DFT results

crystal & space group & theory & result \\
\hline
Am2TiVO6 & C2/m & hybrid DFT (HSE06) & max. abs. magnetic moment per Am atom (within atomic spheres) 5.78 μB; max. abs. magnetic moment per V atom (within atomic spheres) 1.58 μB \\
monoclinic GaVI$_4$ & P2/m, #10 & r2SCAN+U+rVV10 & DOS at the Fermi level 0.24 per eV per atom \\
LiAuGa2S4 & I-4 & DFT (r2SCAN) & m$_e$* (DOS) 0.22 m₀; CB effective density of states at 300 K 2.6e+18 cm⁻³; gap to the next-higher conduction band 1.43 eV; effective mass of a hole (m*$_h$) 2.4 m₀; density-of-states mass m$_d$* for holes 6.3 m₀; VB effective density of states at 300 K 4e+20 cm⁻³ \\
rhombohedral Mg$_4$CuZn$_2$ & R$\bar{3}$m, #166 & DFT (r2SCAN) & ε″ (interband, 3 eV) 7.2; ε″ (interband, 5 eV) 2.0 \\
La3Pt2Ga4 & C2/m & DFT (r2SCAN) & mean atoms-in-molecules (AIM) basin volume for La 23.2 Å3; mean atoms-in-molecules (AIM) basin volume for Pt 27.5 Å3; mean atoms-in-molecules (AIM) basin volume for Ga 20.6 Å3 \\
triclinic C$_{10}$H$_{11}$Cl$_4$CuN$_3$ & P$\bar{1}$, #2 & hybrid DFT (HSE06) & theoretical energy gap 2.74 eV \\
tetragonal TaRh$_4$Zn$_3$ & P4/mmm, #123 & DFT (r2SCAN) & reflectivity (450 nm) 53 %; reflectivity (550 nm) 54 %; reflectivity (633 nm) 51 %; reflectivity (650 nm) 51 % \\
triclinic C$_{11}$H$_{12}$N$_4$ & P$\bar{1}$, #2 & r2SCAN+rVV10 & elastic constant C$_{44}$ 10.7 GPa; elastic constant C$_{55}$ 3.3 GPa; elastic constant C$_{66}$ 6.1 GPa; elastic constant C$_{14}$ 1.1 GPa; elastic constant C$_{15}$ 1.0 GPa; elastic constant C$_{16}$ 1.1 GPa \\
Rh3TeBr7 & P3m1 & r2SCAN+rVV10 shifted to the HSE06 gap & theoretical absorption onset energy minus bandgap 0.10 eV; photon energy hν at the 10 per micron onset of direct absorption 2.42 eV; α at 589 nm (direct transitions only) 0.00 per μm; theoretical maximum power conversion efficiency of a 0.5 μm thick solar cell from direct absorption 17.7 % \\
orthorhombic ordered Hf$_{0.5}$Ti$_{1.5}$N & Amm2, #38 & DFT (r2SCAN) & elastic constant C$_{55}$ 155 GPa; elastic constant C$_{66}$ 144 GPa \\
tetragonal RbBa$_4$F$_{10}$ & I4/mmm, #139 & DFT (r2SCAN) & theoretical energy gap 0.00 eV \\
Y4GePTe2 & P2/m & r2SCAN+rVV10 & Fermi-level DOS including spin-orbit effects 0.27 per eV per atom \\
tetragonal La$_2$MgAg & P4/mmm, #123 & DFT (r2SCAN) & L* 79; CIELAB a* (+ red, − green) 0.00; CIELAB b* 4; chroma C* 4 \\
C6H8BrNO & P21/c & r2SCAN+rVV10 & bulk/shear modulus ratio 4.98; longitudinal wave speed c$_L$ 3.47 km/s; transverse sound velocity 1.38 km/s; average sound velocity 1.56 km/s; T$_D$ 212 K; amorphous limit of the lattice thermal conductivity 0.72 W/mK \\
monoclinic FrAlS$_3$ & P2$_1$/c, #14 & r2SCAN+rVV10 & S–S nearest-neighbor distance 2.11 Å; d$_{NN}$(Al–S) 2.23 Å; d$_{NN}$(Fr–S) 3.62 Å \\
trigonal strontium magnesium tantalate & P$\bar{3}$m1, #164 & DFT (r2SCAN) & bulk elastic modulus 155 GPa \\